DFT results

freestanding Hf0.5Zr0.5O2 membrane with (100) faces and 4 cation layers, derived from the polar oIII polymorph (Pca2_1), unpassivated surfaces, lateral cell optimized, polar direction c, Hf and Zr ordered in alternate layers, areas and face polarities refer to the film as cut; one-shot HSE06 on r²SCAN+rVV10 orbitals and geometries (remark: not checked against measurements; the film left that phase as it relaxed, and what it became depends on the search); surface excess energy per unit area relative to the parent crystal, averaged over both sides 0.922 J m⁻²; energy measured from that of the bulk P21/c monoclinic structure 432.9 meV per cation
freestanding HfO2 membrane with (111) faces and 3 cation layers, derived from the polar oIII polymorph (Pca2_1), c as the polar axis, lateral cell dimensions optimized, areas of the unrelaxed slab, no adsorbates; one-shot HSE06 on r²SCAN+rVV10 orbitals and geometries (remark: not checked against measurements; includes the effect of the field from its faces' net charge); surface excess energy per unit area relative to the parent crystal, averaged over both sides 1.226 J m⁻²; energy measured from that of the bulk P21/c monoclinic structure 644.6 meV per cation